Computed values

1. Pr2BiO2 [I4/mmm]: MACE-MPA-0 (machine-learned potential) average volume per atom 23.3 Å³/atom
2. (110) Ba5Sr4Mg surface [P4/mmm, No. 123], 9.2 Å film: hybrid DFT (HSE06) (remark: doubtful) density of electronic states g(E) within roughly 0.2 eV on either side of the Fermi level 1.179 states/eV per atom
3. tetragonal BiOBr [P4/nmm], sheet, 1 layer: DFT-LDA IP 7.30 eV [lab value: BiOBr (P4/nmm): ionisation energy = 5.94 eV (as-prepared powder, UPS)]
4. (100) Ga3NAsSb surface [Imm2, No. 44], 11.2 Å film: hybrid DFT (HSE06) (remark: doubtful: the gap is so narrow that the bands may be crossed or inverted) calculated band-gap energy 0.12 eV
5. Li2NbOsO6 [R-3, No. 148], tantalum substituting for osmium (Ta_Os), 1 in 4: hybrid DFT (HSE06) (remark: not the ground state) total magnetic moment per cell 9 μ_B, maximum site-projected spin moment 1.416 μ_B
6. MgZrAuAg [F-43m, No. 216], niobium substituting for zirconium (Nb_Zr), 1 in 8: rMS-RPBEl density of electronic states g(E) within roughly 0.4 eV on either side of the Fermi level 0.442 states/eV per atom
7. (110) Hf3ZrCo2 surface [Pmc2_1, No. 26], 7.6 Å film: DFT (PBEsol) density of electronic states g(E) within roughly 0.2 eV on either side of the Fermi level 0.874 states/eV per atom
8. Ti2TaW2Mo4 [C2/m, No. 12]: OFR2 (remark: doubtful: it includes the strain energy of another functional's geometry) ΔH_f -0.12 eV per atom
9. Hf6C5O [C2/m, No. 12], neutral missing carbon atom (v_C) (site 2 of 3), 36-atom cell: DFT (r2SCAN) density of electronic states g(E) within roughly 0.4 eV on either side of the Fermi level 0.197 states/eV per atom
10. V3Mo3Si2 [R32], (10-10) surface, 9.7 Å film: HSE12s calculated band-gap energy 0.00 eV
11. Ta11W [Cmmm], (010) surface, 13.9 Å film: HISS (remark: doubtful: it includes the strain energy of another functional's geometry) γ_surf 2.83 J/m^2
12. SnGe5SeTe5 [Pm], Ga substituting for Sn, 1 in 4: DFT (PBEsol) calculated largest E_g near the Fermi energy 0.303 eV, calculated energy gap between occupied and unoccupied states 0.000 eV